Simulation summary

β-Ti3Au (space group Pm-3n), Pd substituting for Au, 1 in 16 by r2SCAN → electronic density of states near the Fermi level (within about 0.4 eV) 1.000 states/eV per atom
Sc10Ga3Sb3 (space group P-62m, hexagonal), neutral Sb interstitial, pure-element reservoirs, 32-atom supercell by r2SCAN+SOC (remark: doubtful: it includes the strain energy of another functional's geometry) → energy of formation -0.81 eV
MnCo3Al2 (space group P-3m1, trigonal), substitutional Zn on the Al site (site 3 of 3), substitution level 1/12 by PBEsol → electronic density of states near the Fermi level (within about 0.4 eV) 0.668 states/eV per atom, spin polarization near the Fermi level 51.93 %, net magnetic moment of the simulation cell (spin only) 23.99 μB, maximum local spin moment 2.665 μB
CaZn2Sb2 (space group Amm2, orthorhombic), (110)-oriented surface, slab thickness = 12.2 Å by PBEsol (remark: doubtful: the cells may differ in a second way, such as a distortion that only some of them made, so their differences needn't come from the stated change) → conduction band minimum below the vacuum level 3.72 eV